Computed values

formula	space group	case	functional	remark	result
Sr3P6O6N8	P-3, trigonal	C-for-O substitution (C_O)	DFT-HSE06	-	charge-state transition level (3+/4+) referenced to the VBM 0.11 eV; charge-state transition level (3+/4+) under the CBM 5.90 eV; charge-state transition level (2+/3+) referenced to the VBM 0.53 eV; charge-state transition level (2+/3+) under the CBM 5.48 eV; charge-state transition level (+/2+) referenced to the VBM 0.98 eV; charge-state transition level (+/2+) under the CBM 5.03 eV
CuAgS	Pnma, orthorhombic	vacancy on the Ag sublattice (V_Ag)	r2SCAN with HSE06 band edges	-	charge-state transition level (-/0) referenced to the VBM 0.03 eV; charge-state transition level (-/0) under the CBM 1.19 eV
Ba2BiInSe5	Cmc21	K on Ba's site, site 4a at 0 0.13 0.37	DFT-HSE06	-	charge-state transition level (-/+) referenced to the VBM 0.20 eV; charge-state transition level (-/+) under the CBM 1.58 eV
MgCaBaSbP	Cmc21, orthorhombic	vacancy on the Ba sublattice (V_Ba)	DFT-HSE06	further charges may be stable	charge-state transition level (0/2+) referenced to the VBM 0.11 eV; charge-state transition level (0/2+) under the CBM 1.18 eV; charge-state transition level (2-/0) referenced to the VBM 0.21 eV; charge-state transition level (2-/0) under the CBM 1.08 eV